First-principles data

HSE06 on r2SCAN geometries gives Si [P63/mmc] (hexagonal-diamond structure, in tension along [0001], other stresses relaxed) (remark: on a coarse k-mesh that may miss the band edges) an Eg at the highest stress reached with r2SCAN of 0.00 eV.

HSE06 on r2SCAN geometries gives a periodically ordered alloy containing 1 N_P per 8 P lattice sites in InP (indium phosphide) [F4̄3m] (neutral In8P7N cell of symmetry F-43m, in tension along [111], other stresses relaxed) (remark: on a coarse k-mesh that may miss the band edges) an Eg at the highest stress reached in r2SCAN (highest filled to lowest empty state, 0 if the impurity supplies carriers) of 0.00 eV.

r²SCAN gives SiC (silicon carbide) [P6₃mc] (wurtzite structure, in tension along [10-10], other stresses relaxed) (remark: on a k-mesh that may miss the band edges) a calculated Eg at 0% strain in tension of 2.65 eV, a calculated Eg at 1% strain in tension of 2.65 eV, a calculated Eg at 2.5% strain in tension of 2.64 eV, a calculated Eg at 5% strain in tension of 2.41 eV, a calculated Eg at 7.5% strain in tension of 2.05 eV and a calculated Eg at 10% strain in tension of 1.73 eV.

r²SCAN predicts that TiO₂ (titanium dioxide) [I4₁/amd] (anatase structure, in tension along [001], other stresses relaxed) (remark: on a k-mesh that may miss the band edges) has a calculated Eg at 0% strain in tension of 2.56 eV, a calculated Eg at 1% strain in tension of 2.60 eV, a calculated Eg at 2.5% strain in tension of 2.65 eV, a calculated Eg at 5% strain in tension of 2.75 eV, a calculated Eg at 7.5% strain in tension of 2.81 eV and a calculated Eg at 10% strain in tension of 2.83 eV.

r²SCAN predicts that cleavage fracture on (110) planes in PbSe (lead selenide) [Fm3̄m] (cut between atomic planes 2.18 Å apart, with Pb and Se outermost on both sides) (remark: on a k-mesh that may miss the band edges) has a calculated band gap at a rigid opening of 0.15 Å of 0.66 eV, a calculated band gap at a rigid opening of 0.3 Å of 0.65 eV, a calculated band gap at a rigid opening of 0.45 Å of 0.64 eV, a calculated band gap at a rigid opening of 0.6 Å of 0.63 eV, a calculated band gap at a rigid opening of 0.65 Å of 0.63 eV and a calculated band gap at a rigid opening of 0.8 Å of 0.63 eV.